Computed values

BaPd2 intermetallic [P6/mmm, no. 191] by DFT (PBEsol) => E_form -0.4 eV per atom
MgMn4Se2Te3 [I-4m2, no. 119] by DFT (PBEsol) => E_form -0.2 eV per atom
Mg6SSe2Te3 [Pm, no. 6] by PET-OMAD-S (machine-learned potential) => E_form -1.0 eV per atom
RhNi4 intermetallic [I4/mmm, no. 139] by DFT (PBEsol) => E_form 0.0 eV per atom